DFT (r2SCAN) gives an O vacancy close to the SiO2/Si0.25Ge0.75(001) interface, with unstrained Si0.25Ge0.75 (d = 4.4 Å from interface 2 into a-SiO2, local coordination 2 × Si) (remark: one site in one model; shallow levels aren't counted) a charge state stable throughout the band gap of Si0.25Ge0.75 of 0.00 e.